DFT results

Calculations on a platinum substitutional on gallium in ordered Ga0.125Al0.875N (space group Cm) (chemically ordered alloy) with DD-RSH-CAM (remark: spin-orbit coupling matters here, and is left out; less sure for a partly filled d or f shell) yield a charge-state transition level (-1/-2) referenced to the VBM of 4.19 eV, a charge-state transition level (-1/-2) under the CBM of 1.80 eV, a charge-state transition level (-2/-3) referenced to the VBM of 4.88 eV and a charge-state transition level (-2/-3) under the CBM of 1.11 eV.